Calculated properties

wurtzite ZnO with 8.33% Ca on the cation sublattice, zero stress, one Zn44Ca4O48 special quasirandom structure (SQS) / PBEsol (remark: not checked against measurements) / static dielectric constant in the c-plane, strain-clamped: 9.56 / static dielectric constant parallel to c at constant strain, ε∥^S: 10.71